[r2SCAN with HSE06 band edges] NdMoO4Br (P-1), magnesium-for-neodymium substitution (MgNd), Wyck. 2i, x/a = 0.14, y/b = 0.13, z/c = 0.73 (remark: further charges may be stable): number of unpaired non-4f electrons (q = 0) = 1, number of unpaired non-4f electrons (q = -1) = 0.00
[r2SCAN with HSE06 band edges] silver cobalt oxide (AgCoO2) (P63/mmc, No. 194), Dy substituting for Ag, site 2c at 1/3 2/3 0.25: number of unpaired non-4f electrons (q = +1) = 1
[r2SCAN+rVV10 with HSE06 band edges] BaThBr6 (Pmma), terbium-for-thorium substitution (TbTh) (remark: further charges may be stable): number of unpaired non-4f electrons (q = 0) = 1, number of unpaired non-4f electrons (q = -1) = 0.00
[r2SCAN with HSE06 band edges] Ca3ZrSi2O9 (P2_1/c), holmium-for-calcium substitution (HoCa), 4e site (0.12, 0.17, 0.09) (remark: further charges may be stable): number of unpaired non-4f electrons (q = +1) = 0.00, number of unpaired non-4f electrons (q = 0) = 1
[r2SCAN with HSE06 band edges] B2Cu2S3Se (C2), holmium atom occupying a copper lattice site (remark: further charges may be stable): number of unpaired non-4f electrons (q = +2) = 0.00, number of unpaired non-4f electrons (q = +1) = 1, number of unpaired non-4f electrons (q = 0) = 0.00, number of unpaired non-4f electrons (q = -2) = 0.00